Simulation summary

We ran PBE0-D3(BJ)//ωB97X-D3(BJ) on the gas-phase ion-pair process e⁻ + Os(OH)4 → Os(OH)3⁺ + OH⁻ + e⁻ (remark: not checked against measurements; a ground state's spin is unsure) and found that its thermochemical threshold at 0 K is 9.28 eV.
We ran r2SCAN ΔSCF on r2SCAN+rVV10 geometries on a C atom (bonded to 2 N, and to O of the surface) of intact adsorbed 1,3-dimethylimidazol-2-ylidene on Ru(0001)-(2×2) with 0.25 ML of O in hcp sites (coverage 0.99 × 10¹⁴ cm⁻²) (remark: its lab check passed, but had no case like this; a bond of the surface opens) and found that its binding energy Eb of the carbon 1s level with respect to the Fermi energy after calibration to one experimental line is 287.80 eV.
We ran r2SCAN+rVV10 on atomic N adsorbed on bare θ-TaN(0001), ending in Ta (coverage of 1.12 × 10¹⁴ cm⁻²) (remark: the surface is metastable, as it has a lower form) and found that its adsorbate net charge from Bader analysis is -1.48 e, its Φ(with adsorbate) − Φ(without adsorbate) is -0.03 eV and its adsorbate spin magnetic moment from Hirshfeld partitioning (absolute value) is 0.00 μ_B.
We ran rev-vdW-DF2//r2SCAN+rVV10 on AlCl3 adsorbed on amorphous SiO2 with 2.1 OSiMe3 and 2.1 OH per nm² (coverage 0.69 per nm², intact) (remark: not checked against measurements; distant slab atoms move, so it may depend on the cell's size; one small patch, and a learned potential made the glass; the surface is metastable, as it has a lower form) and found that its adsorption energy E_ads, with ½ E(Al2Cl6) as the adsorbate reference is -0.84 eV.
When scission of surface-bound CHC into surface-bound CH and a carbon adatom on the Si termination of CoSi2(111) is calculated with RPBE//rev-vdW-DF2 (remark: not checked against measurements; the surface itself rearranges), the reaction energy relative to isolated adsorbed species, without coadsorbate interactions is 1.67 eV.
We ran r²SCAN on LaRuGe (P4/nmm, No. 129) and found that its unit-cell parameter a is 4.339 Å and its cell parameter along the c axis is 7.075 Å.
When gaseous Sn(allyl)Me3⁻ (doublet, anion of: (allyl)trimethyltin) is calculated with ωB97X-D3(BJ) (remark: the ion is at best metastable), the stockholder (Hirshfeld) charge on Sn is 0.23 e, the q_Hirshfeld(allyl) is -0.43 e, the lowest net Hirshfeld charge of an individual CH₃ ligand is -0.30 e, the highest signed partial charge on one Me ligand (Hirshfeld partitioning) is -0.25 e, the Hirshfeld Nα − Nβ for the Sn atom is 0.45 and the Hirshfeld spin population on the allyl ligand is 0.32.
When the reaction HfCp2Me2 → Hf(C5H5)2Me* + Me* (HfCp2Me2 = bis(cyclopentadienyl)dimethylhafnium) at a full inhibitor layer of pyridine (bound by pyridine → C5H4N* + ½ H2; 4.7 per nm²), less one molecule per cell, on W(110) (clean surface) (surface cell area 1.48 nm², p = 10 Pa) is calculated with transition-state theory on optB88-vdW//r2SCAN+rVV10 (remark: not checked against measurements; a product has no bond to the surface, and might desorb; an unconfirmed saddle; the product can fall back, so it assumes a further step that takes 1 s; with estimated vibrations), the log10(r_net / s⁻¹) per site at 150 °C, competing reactions neglected is -19.6, the log10(r_net / s⁻¹) per site at 250 °C, competing reactions neglected is -19.0 and the log10(r_net / s⁻¹) per site at 350 °C, competing reactions neglected is -18.6.
When the dissociative attachment process e + TaH2F2 → H + TaHF2⁻ in the gas phase is calculated with CCSD(T)//ωB97X-D3(BJ) (remark: not checked against measurements), the thermochemical threshold at 0 K is 2.08 eV.
When the reaction La* + 3 F* + 3 H2(g) → La vacancy + LaH3(g) + 3 HF(g) at a top La atom (originally bonded to 9 F) on (0001) facet of LaF3 (in-plane supercell area: 1.33 nm2) is calculated with RPBE//r2SCAN+rVV10 (remark: r2SCAN+rVV10 missed its lab check on which materials etch), the overall reaction energy per removed atom is 10.41 eV.
When the decomposition of chemisorbed or physisorbed CH3F to surface-bound CH3 and F on N/Ti-terminated TiN(100) is calculated with rev-vdW-DF2, the d(C–F) at the transition state for the bond being cleaved is 1.85 Å, the ν_imag of the transition state (magnitude, slab frozen) is 478 cm⁻¹, the net Bader charge on the adsorbate in the activated complex is -0.39 e and the ZPVE correction to the forward barrier height is -0.12 eV.
We ran r2SCAN+rVV10 on an unsupported 8-cation-layer (011) slab cleaved from ferroelectric o-ZrO2 (Pca21) (polarization along c, fluorine substituted for oxygen 2:1 on both surfaces, 3 O replaced per surface per 38 Å² cell) (remark: not checked against measurements; includes the effect of the field from its faces' net charge) and found that its slab excess energy over the bulk crystal and isolated HF and H2O at 0 K, divided by the combined area of both faces is -0.657 J m-2 and its ΔE vs. bulk m-phase (P21/c) and free HF and H2O at 0 K is -159.3 meV per cation.
When HfO2:Be (Pca2₁, 3.12% cation-site substitution, 1.56% of O sites vacant for charge balance) ((001) epitaxial film, +2% biaxial strain, alloy modeled by one Hf31BeO63 SQS) is calculated with HSE06 on r2SCAN+rVV10 geometries (remark: not checked against measurements), the theoretical VBM–CBM gap (counting any defect levels) is 5.3 eV.
We ran PBE0-D3(BJ)//ωB97X-D3(BJ) on the intermediate complex on the reactant side of the transition state for the gas-phase insertion ZnCl2 + SiCl2 → Zn(SiCl3)Cl (singlet state) (remark: not checked against measurements) and found that its relative enthalpy at 298 K (vs. separated reactants) is -83.4 kJ mol⁻¹.
We ran B2GP-PLYP-D3(BJ)//ωB97X-D3(BJ) on the gas-phase dissociative electron attachment e⁻ + Cu(acac)(PF3) → Cu(acac) + PF3⁻ (acac: acetylacetonato) (remark: not checked against measurements) and found that its thermochemical threshold at 0 K is 1.93 eV.
When the aqueous-phase hydrolysis of the Al-O linkage by H3O⁺ in the AlF2(H2O)-OAl(OH)2(H2O) cluster representing Al2O3 (hydrolysis in 1 M etchant with 3 extra explicit solvent waters) is calculated with PBE0-D3(BJ)/SMD//B3LYP-D4 (remark: this method missed its lab check; the metal has fewer neighbors than in many solids, so may react far more easily than its film; the metal may hold too few waters; ωB97M-V's barriers on metals are below measured ones; forms with a further bridge, which can be much lower, were left out), the overall free-energy barrier ΔG‡ (25 °C, largest climb from the reactants or any earlier minimum) is 49.8 kJ mol⁻¹ and the log10(k_Eyring/s⁻¹) per bond at 25 °C with 1 mol/L etchant is 4.1.
We ran r2SCAN+rVV10 on cluster of 5 Ti atoms on Cu(111) (energetically preferred 3D or upright adsorption geometry) and found that its minimum Ti–Ti distance within the cluster is 2.49 Å, its nearest-neighbor distance to a surface Cu atom is 2.52 Å, its Bader charge transfer from the cluster to the support (positive when the cluster loses electrons) is 2.42 e, its net Hirshfeld spin moment of the cluster is 6.0 μ_B and its metal–support adhesion energy of the whole cluster, with the free cluster held in its adsorbed shape (positive if bound) is 9.70 eV.
We ran LDA + Kubo-Greenwood on PBEsol geometries on randomly distributed substitutional Al on Rh sites in RhAl (Pm-3m, No. 221) (concentration 24% on the rhodium sublattice, 11.8 per 100 sites overall, frozen ions, orientationally averaged) (remark: not checked against measurements; a cell changed shape, which a film might not allow) and found that its residual resistivity ρ0 is 94.8 μΩ·cm and its specific residual resistivity of the defects ρ0/c is 8.0 μΩ cm per % of sites.
We ran HSE06 on interstitial Co (Co_i) in tetragonal PbTiO3 (remark: a lower state may be missing; less sure for a partly filled d or f shell; the host's gap is unsure; this method missed its lab check) and found that its triple donor level (+3/+2) above Ev is 0.78 eV, its triple donor level (+3/+2) below Ec is 2.36 eV, its double donor level (+2/+1) above Ev is 2.07 eV and its double donor level (+2/+1) below Ec is 1.07 eV.
We ran r2SCAN+rVV10 on pseudomorphic Cu on clean TiC(100) and found that its in-plane biaxial strain relative to the film's own bulk fcc (100) (positive = tensile) is 21.3 % and its biaxial strain ε vs. bcc (100) at equal volume per atom (tensile > 0) is 8.1 %.
When perovskite SrTiO3 with 1 Cd for Sr in 4 formula units (stress-free, space group Amm2, pseudocubic axes a ≤ b ≤ c) is calculated with LDA (remark: not checked against measurements; functionals disagree on how polar it is; the cell is polar, so this may be a frozen ferroelectric's response; omits the quantum motion that keeps real SrTiO3 non-polar; includes local shifts around the defects), the ionic polarization calculated from formal charges is 4.5 μC cm⁻².
When half-Heusler MgNiSb (orientation-averaged, single crystal, diffuse surface scattering (p = 0)) is calculated with r2SCAN + a Boltzmann size-effect model (remark: not checked against measurements; its bulk resistivity comes from a calculation that missed its lab check), the ρ_film (5 nm, 295 K) is 18.6 μΩ·cm, the ρ_film (10 nm, 295 K) is 13.7 μΩ·cm, the ρ_film (20 nm, 295 K) is 11.1 μΩ·cm and the ρ_film (50 nm, 295 K) is 9.50 μΩ·cm.
We ran r²SCAN on an O atom (bonded to 4 In; 3.45 Å from the defect) at an O vacancy (charge 0; the missing O was bonded to 3 In; nearest metals In at 1.8 Å, In at 1.8 Å, In at 2.5 Å, In at 3.4 Å and In at 3.7 Å) in amorphous-phase In2O3 (remark: such values missed their lab check; a learned potential made the glass; the sign means little, as η is near 1) and found that its ¹⁷O QCC (C_Q) is -2.45 MHz and its quadrupole asymmetry parameter η is 0.91.
When the gas-phase reaction InH3(AsH3) → InH3 + AsH3 is calculated with a collision-limit estimate on PBE0-D3(BJ) (remark: not checked against measurements), the log10 of the upper-bound first-order rate constant (s⁻¹) in the high-pressure limit at 200 °C is 11.8, the log10 of the upper-bound first-order rate constant (s⁻¹) in the high-pressure limit at 300 °C is 12.5 and the log10 of the upper-bound first-order rate constant (s⁻¹) in the high-pressure limit at 400 °C is 12.9.